Simulation summary

triclinic MgTi₂O₄ (P1) / r2SCAN+U / 3d orbital population per Ti atom (occupied states): 2.1 / mean energy of the filled titanium 3d states measured from the valence band edge: -3.75 eV / 2p orbital population per O atom (occupied states): 5.1 / mean energy of the filled oxygen 2p states measured from the valence band edge: -5.33 eV
cubic Ni₃CoS₄ (P4̄3m) / r2SCAN meta-GGA / 3d orbital population per Ni atom (occupied states): 8.7 / occupied Ni 3d band center relative to the Fermi level: -2.27 eV / 3d orbital population per Co atom (occupied states): 7.7 / occupied Co 3d band center relative to the Fermi level: -3.11 eV / 3p orbital population per S atom (occupied states): 4.5 / occupied S 3p band center relative to the Fermi level: -4.72 eV
orthorhombic PdF₂ (Pbca) / r2SCAN meta-GGA / 4d orbital population per Pd atom (occupied states): 8.4 / mean energy of the filled palladium 4d states measured from the valence band edge: -1.51 eV / 2p orbital population per F atom (occupied states): 5.5 / mean energy of the filled fluorine 2p states measured from the valence band edge: -5.12 eV
ScTe5 (Cmcm) / r2SCAN+rVV10 / 3d orbital population per Sc atom (occupied states): 1.9 / occupied Sc 3d band center relative to the Fermi level: -1.87 eV / 5s orbital population per Te atom (occupied states): 1.9 / occupied Te 5s band center relative to the Fermi level: -10.98 eV / 5p orbital population per Te atom (occupied states): 4.2 / occupied Te 5p band center relative to the Fermi level: -2.59 eV
Y2Fe2Si2B (C2/m) / r2SCAN meta-GGA / 4d orbital population per Y atom (occupied states): 2.1 / occupied Y 4d band center relative to the Fermi level: -2.70 eV / 3d orbital population per Fe atom (occupied states): 6.9 / occupied Fe 3d band center relative to the Fermi level: -2.13 eV / 3p orbital population per Si atom (occupied states): 3.0 / occupied Si 3p band center relative to the Fermi level: -3.08 eV
rhombohedral PdAu₂Sn₃ (R3̄c) / r2SCAN meta-GGA / 4d orbital population per Pd atom (occupied states): 9.3 / occupied Pd 4d band center relative to the Fermi level: -3.37 eV / 5d orbital population per Au atom (occupied states): 9.6 / occupied Au 5d band center relative to the Fermi level: -5.30 eV / 5s orbital population per Sn atom (occupied states): 1.6 / occupied Sn 5s band center relative to the Fermi level: -7.27 eV
K2Ir(IO3)6 (R-3) / r2SCAN meta-GGA / 3p orbital population per K atom (occupied states): 6.0 / mean energy of the filled potassium 3p states measured from the valence band edge: -11.91 eV / 5d orbital population per Ir atom (occupied states): 6.6 / mean energy of the filled iridium 5d states measured from the valence band edge: -3.18 eV / 5p orbital population per I atom (occupied states): 2.2 / mean energy of the filled iodine 5p states measured from the valence band edge: -5.94 eV
monoclinic Fe₂Rh₃Pt₄ (C2/m) / r2SCAN meta-GGA / 3d orbital population per Fe atom (occupied states): 6.4 / occupied Fe 3d band center relative to the Fermi level: -3.84 eV / 4d orbital population per Rh atom (occupied states): 8.3 / occupied Rh 4d band center relative to the Fermi level: -2.81 eV / 5d orbital population per Pt atom (occupied states): 8.9 / occupied Pt 5d band center relative to the Fermi level: -3.82 eV
orthorhombic La₃NS₃ (Pnma) / r2SCAN meta-GGA / 3p orbital population per S atom (occupied states): 4.7 / mean energy of the filled sulfur 3p states measured from the valence band edge: -1.89 eV
orthorhombic RbCaPbF₇ (Cmcm) / r2SCAN meta-GGA / 4p orbital population per Rb atom (occupied states): 6.0 / mean energy of the filled rubidium 4p states measured from the valence band edge: -6.68 eV / 6s orbital population per Pb atom (occupied states): 0.8 / mean energy of the filled lead 6s states measured from the valence band edge: -6.04 eV / 6p orbital population per Pb atom (occupied states): 0.7 / mean energy of the filled lead 6p states measured from the valence band edge: -2.94 eV
BaPdSn2 (R-3m) / r2SCAN meta-GGA / 5p orbital population per Ba atom (occupied states): 6.0 / occupied Ba 5p band center relative to the Fermi level: -13.99 eV / 4d orbital population per Pd atom (occupied states): 9.4 / occupied Pd 4d band center relative to the Fermi level: -3.18 eV / 5s orbital population per Sn atom (occupied states): 1.5 / occupied Sn 5s band center relative to the Fermi level: -7.26 eV
CoNi2 (C2/m) / r2SCAN meta-GGA / 3d orbital population per Co atom (occupied states): 7.7 / occupied Co 3d band center relative to the Fermi level: -2.93 eV / 3d orbital population per Ni atom (occupied states): 8.8 / occupied Ni 3d band center relative to the Fermi level: -2.37 eV
tetragonal La₃Pd₁₂Sn (P4/mmm) / r2SCAN meta-GGA / 5s orbital population per Sn atom (occupied states): 1.4 / occupied Sn 5s band center relative to the Fermi level: -7.67 eV / 5p orbital population per Sn atom (occupied states): 2.3 / occupied Sn 5p band center relative to the Fermi level: -4.42 eV
cubic NiPdPtIn (F4̄3m) / r2SCAN meta-GGA / 3d orbital population per Ni atom (occupied states): 8.8 / occupied Ni 3d band center relative to the Fermi level: -1.39 eV / 4d orbital population per Pd atom (occupied states): 9.4 / occupied Pd 4d band center relative to the Fermi level: -3.11 eV / 5d orbital population per Pt atom (occupied states): 9.1 / occupied Pt 5d band center relative to the Fermi level: -3.37 eV
WC-type RuB / r2SCAN meta-GGA / 4d orbital population per Ru atom (occupied states): 7.1 / occupied Ru 4d band center relative to the Fermi level: -3.64 eV / 2p orbital population per B atom (occupied states): 2.2 / occupied B 2p band center relative to the Fermi level: -4.33 eV
hexagonal InHf₄N₂S (P6̄m2) / r2SCAN meta-GGA / 5s orbital population per In atom (occupied states): 1.1 / occupied In 5s band center relative to the Fermi level: -6.12 eV / 5p orbital population per In atom (occupied states): 2.2 / occupied In 5p band center relative to the Fermi level: -3.23 eV / 5d orbital population per Hf atom (occupied states): 2.7 / occupied Hf 5d band center relative to the Fermi level: -3.69 eV